{"compound": "aqueous-phase reaction of OH⁻ with the hydrogen-terminated Si10 cage that cleaves the Si(OH)-Si bond at a corner representing the (111) surface", "system": "3 additional explicit water molecules, 1 M etchant, associative mechanism", "method": "ωB97M-V/C-PCM//B3LYP-D4", "remark": "this method missed its lab check; the change with temperature is unreliable", "log10 of the Eyring rate per bond in s⁻¹ (80 °C, 1 mol/L of etchant)": 4.1}
{"compound": "InGaZnO4 (amorphous, quench rate = 3 K/ps)", "system": "O atom (bonded to 1 In and 2 Ga; 3.37 Å from the defect) at interstitial H (charge +1; as a hydroxyl; nearest metals Ga at 2.4 Å, Zn at 2.5 Å, In at 2.9 Å, Zn at 3.0 Å and Ga at 3.3 Å)", "method": "LAK on r²SCAN geometries", "remark": "such values missed their lab check; a learned potential made the glass", "quadrupole coupling C_Q of ¹⁷O [MHz]": -3.87}
{"compound": "Si segregated at the Σ5 (210)[001] symmetric tilt grain boundary in fcc Ir", "system": "solute swapped for an Ir atom 1.2 Å from the plane of the boundary, one per 0.83 nm² of boundary area", "method": "DFT-r2SCAN", "remark": "this method missed its lab check", "segregation energy from a substitutional site in bulk Ir (negative if bound) [eV]": -1.28}
{"compound": "clean GaN(10-10) surface", "system": "C atom (in C8H13Pt; bonded to H and 2 C; one of 2 alike) of reacted Pt(MeCp)Me3 (split into C8H13Pt (on Ga and N) and CH3 (on Ga)), coverage 1.01 × 10¹⁴ cm⁻²", "method": "r²SCAN+rVV10", "remark": "other products may be lower", "bond length C-H [Å]": 1.08, "shortest bond length C-C [Å]": 1.34, "longest bond length C-C [Å]": 1.52, "height above the adsorbate-free surface's top heavy atom [Å]": 1.9}
{"compound": "bare anatase TiO2(101)", "system": "surface Ti atom (bonded to 5 O, and to O of the adsorbate; 0.7 Å below the adsorbate-free surface's top heavy atom) beside intact adsorbed acetic acid, coverage 0.86 per nm²", "method": "r²SCAN ΔSCF on r²SCAN+rVV10 geometries", "remark": "its calibration, in a metal, may not carry over; less sure for a transition metal in a compound", "core-level Ti 2p3/2 binding energy (from the vacuum level of the adsorbate-free surface, calibrated to one measured line) [eV]": 463.55}
{"compound": "the aqueous oxidation of the Si-Ge bond of Si(GeH3)(OH)2-GeH3 (a cluster model of SiGe) by H2SO5", "system": "3 further explicit waters, etchant at 1 mol/L, its parts already together, multistep oxidation", "method": "PBE0-D3(BJ)/SMD//B3LYP-D4", "remark": "this method missed its lab check", "Gibbs energy of the reactant complex relative to the separated reactants (25 °C) [kJ/mol]": 3.3, "Gibbs energy of the first transition state relative to the separated reactants (Si-O forms and H transfer, 25 °C) [kJ/mol]": 56.5, "Gibbs energy of the intermediate relative to the separated reactants (adduct, 25 °C) [kJ/mol]": 45.8, "Gibbs energy of the second transition state relative to the separated reactants (Ge-O forms, Si-Ge breaks, O-O breaks and 2 H transfers, 25 °C) [kJ/mol]": 68.2, "Gibbs energy of the product complex relative to the separated reactants (25 °C) [kJ/mol]": -459.7}
{"compound": "Br/Si(100)-(2×1) (two Br per dimer, one on each atom)", "system": "one impact of a neutral 50 eV Ar atom, incident at 30° from the normal, on a line that passes 1.73 Å from Br 2.1 Å above the top and 1.54 Å from Si 1.2 Å below the top, slab at 0 K", "method": "r²SCAN molecular dynamics", "remark": "one trajectory, not a mean", "closest approach of the projectile to any Br atom [Å]": 1.86, "closest approach of the projectile to any Si atom [Å]": 1.43, "greatest recoil energy of any of the slab's Si atoms [eV]": 23.20, "greatest recoil energy of any of the slab's Br atoms [eV]": 4.09}
{"compound": "β-Si3N4(0001) surface with 6.0 NH2/nm² and 6.0 NH/nm²", "system": "reaction N-H* + AlMeCl2 → N-AlCl2* + CH4 (first ligand exchange), periodic cell with a 1.50 nm² cross section", "method": "HSE06-D3(BJ)//r²SCAN+rVV10", "remark": "not checked against measurements", "adsorption energy before reaction (negative if bound) [eV]": -2.21, "reaction energy (from the separated reactants to the separated products) [eV]": -1.39, "reaction energy (from the separated reactants to the separated products, at the best site found) [eV]": -2.61, "reaction energy (from the separated reactants to the adsorbed products, before desorption) [eV]": -1.58, "desorption energy of the gaseous product [eV]": 0.19}
{"compound": "additional F atom in a-Ti42C17N41", "system": "mean of the supercells, without zero-point correction", "method": "RPBE on rescaled r²SCAN geometries", "remark": "not checked against measurements; a site's energy may be too low, if the glass itself settled; a cell of the glass isn't fully settled; a most stable site has a host atom moved to another place, and a lower one may have been missed; the glass itself settled at a site, which makes this unsure; a learned potential made the glass", "solution energy at the most stable site (per atom, from F2 gas) [eV]": -3.83}
{"compound": "intermetallic Ru2Al3", "space_group": "I4/mmm", "system": "Os2Al3-type, uniaxial tension along [110], other stress components relaxed", "method": "RPBE", "remark": "the same calculation in r2SCAN missed its lab check; in r2SCAN an instability sets in before the peak", "ideal tensile strength (first peak of the true stress) [GPa]": 29.3}
{"compound": "α-Al2O3", "system": "Os_Al, charge +2, spin 3/2, about C3 symmetry, nucleus: Al with 6 O at 1.84 to 1.96 Å, 3.33 Å from the atom with the most spin, mean of 3 alike", "method": "r²SCAN on HSE06 geometries", "remark": "the isotropic part lacks core polarization", "isotropic ²⁷Al hyperfine coupling a [MHz]": 3.70, "axial ²⁷Al hyperfine coupling b (A∥ = a + 2b) [MHz]": 0.86}
{"compound": "SiGe (F-43m) with 6.25% of the Si atoms replaced by Cd (1.5×10²¹ cm⁻³)", "system": "ordered alloy, periodic dopants in charge state q = 0, undoped lattice parameters from r2SCAN, w/o SOC", "method": "DFT-r2SCAN", "remark": "not checked against measurements", "shift on doping of the lowest level into which the valence band edge splits [eV]": -0.738, "spectral weight of the lowest level into which the valence band edge splits [%]": 25, "shift on doping of the second-lowest level into which the valence band edge splits [eV]": 0.506, "spectral weight of the second-lowest level into which the valence band edge splits [%]": 71}
{"compound": "atomic Al adsorbed on Al/Sc-terminated Al3Sc(111) precovered with 15.3 Al per nm²", "system": "simulation cell of 2.03 nm² in the surface plane", "method": "optB88-vdW//rev-vdW-DF2", "remark": "the same calculation in rev-vdW-DF2 missed its lab check on clean surfaces; an adsorbed state may be short-lived; the clean surface's cell may differ in width", "change in adsorption energy from the clean surface (positive if weaker) [eV]": 0.32}
{"compound": "NbSi2 (niobium silicide)", "space_group": "P6_222", "system": "Mn_i", "method": "DFT-r2SCAN", "Bader charge of Mn [e]": -1.02, "magnetic moment of Mn [μB]": 0.84, "relaxation volume [Å³]": 14.6, "shortest Mn-Si distance [Å]": 2.14, "shortest Mn-Nb distance [Å]": 2.67}
{"compound": "hydroxylated monoclinic HfO2(-111), with 2.3 terminal OH and 2.3 bridging OH per nm²", "system": "N atom (bonded to H and 2 C, and to Hf of the surface; donating an H bond to O) of intact adsorbed HNEt2, coverage 0.76 per nm²", "method": "r²SCAN on r²SCAN+rVV10 geometries", "Bader charge of N (ground state) [e]": -1.22, "Bader charge of N (with the core hole, counting its charge) [e]": -1.22, "adsorbate's gain of Bader electrons with the core hole (which overstates the charge transfer)": 0.19}
{"compound": "Ti", "space_group": "P6_3/mmc", "system": "isolated 0.76 nm thick (10-10) slab, 6 atomic layers, both surfaces Ti-terminated and cleaved 0.85 Å above the next layer, T = 300 K, transport along [1-210]", "method": "PBEsol on rescaled r²SCAN geometries", "remark": "not checked against measurements; a lower magnetic state may have been missed; the relaxation wasn't fully converged; functionals differ widely on its moments", "ballistic conductance per width [G₀/nm]": 10.3, "ballistic conductance per cross-sectional area [×10¹⁵ S/m²]": 1.06, "ratio to the bulk's ballistic conductance per area": 1.63, "ratio to the bulk's conductivity (at the same constant relaxation time)": 1.23, "share of the ballistic conductance in the majority spin channel [%]": 54}
{"compound": "zinc-blende GaP", "space_group": "F-43m", "system": "O on P's site next to Si on Ga's site, charge +1, spin 1/2, about Cs symmetry, nucleus: Ga with 4 P at 2.36 to 2.38 Å, 3.8 Å from the atom with the most spin, mean of 2 alike", "method": "DD-PBE0 on HSE06 geometries", "remark": "this charge is never the stable one", "net spin on the atom (in its Voronoi cell) [electrons]": 0.013}
{"compound": "clean InAs(001)-β2(2×4)", "system": "reaction Al(CH3)3(g) → Al(CH3)2* + CH3* (dissociative adsorption; Al(CH3)2 goes to the As atom and CH3 to the In atom) at a threefold atom at the trench's edge and the dimer atom that it bears (bare In and bare As), 2.96 nm² slab cell", "method": "r²SCAN+rVV10", "remark": "not checked against measurements", "adsorption energy before reaction (negative if bound) [eV]": -1.01, "reaction energy (from the separated reactants to the product) [eV]": -0.91}
{"compound": "zircon (ZrSiO4)", "system": "Pd_i migration, path: the lowest for long-range travel along one line, charge 0", "method": "DFT-r2SCAN", "remark": "a rival form or path lies close; not checked against measurements", "lowest principal value of the saddle's elastic dipole less the ground state's orientation average (positive if it expands the crystal) [eV]": -2.5, "middle principal value of the saddle's elastic dipole less the ground state's orientation average (positive if it expands the crystal) [eV]": -0.8, "highest principal value of the saddle's elastic dipole less the ground state's orientation average (positive if it expands the crystal) [eV]": 2.2}
{"compound": "Ru_Co at the Σ3 (112)[1-10] STGB in fluorite-structured CoSi2", "system": "Co-site substitution at the site of greatest compression, GB area per solute 1.04 nm²", "method": "DFT-r2SCAN", "remark": "not checked against measurements", "segregation energy from a substitutional site in bulk CoSi2 (negative if bound) [eV]": 0.05}
{"compound": "cassiterite (SnO2)", "system": "Cu_Sn, charge 0, spin 3/2, about C2v symmetry, nucleus: Sn with 6 O at 2.02 to 2.22 Å, 3.92 Å from the atom with the most spin, mean of 2 alike", "method": "DFT-HSE06", "remark": "the ground state is unsure; the isotropic part lacks core polarization", "principal ¹¹⁹Sn hyperfine value (smallest in size) [MHz]": 39.1, "principal ¹¹⁹Sn hyperfine value (middle in size) [MHz]": 40.8, "principal ¹¹⁹Sn hyperfine value (largest in size) [MHz]": 44.7}
{"compound": "α-cristobalite SiO2(101) with 2.4 OSiMe3 and 2.4 OH per nm²", "system": "Si atom (in Cl2Si; bonded to 2 Cl, and to C and Si of the surface) of reacted SiCl2 (turned into CH3Cl2Si (with CH3 from the slab, on Si)), coverage 0.61 per nm²", "method": "r²SCAN ΔSCF on r²SCAN+rVV10 geometries", "remark": "its lab check passed, but had no case like this; one of several forms of this termination; other products may be lower", "core-level Si 2p3/2 binding energy (from the vacuum level of the adsorbate-free surface, calibrated to one measured line) [eV]": 106.44, "core-level Si 2p3/2 binding-energy shift (relative to the substrate's own line) [eV]": -1.40, "initial-state part of the Si 2p3/2 shift (relative to the substrate's own line) [eV]": -0.60, "final-state (screening) part of the Si 2p3/2 shift (relative to the substrate's own line) [eV]": -0.80}
{"compound": "pristine MgO(100)", "system": "ordered monolayer of the alcohol C12H26O (R-OH → RO* + H*, R = dodecyl, H* on a surface anion), 1-molecule cell, 3.79 molecules/nm²", "method": "BEEF-vdW on rev-vdW-DF2 geometries", "remark": "this kind of calculation missed its lab check; such changes were mostly too negative; protons moved, so the layer isn't quite the equation's product", "change in work function on coating (the step in the vacuum level, with no band bending) [eV]": -0.50}
{"compound": "Fe segregant at the Ti-terminated Ru(0001)/TiN(111) coincidence interface", "system": "1 solute per 1.01 nm², 16:13 surface unit cell match, twist angle 13.9°, TiN strain 0.3% and 0.3%", "method": "DFT-r2SCAN", "remark": "this method missed its lab check; an idealized interface, with no sites tried inside the TiN; the conductor would break within itself first", "Rice-Wang change in the work of separation per solute atom (negative if embrittling) (solute on the TiN fracture surface) [eV]": 0.70, "change in the work of separation per area (solute on the TiN fracture surface) [J/m²]": 0.11}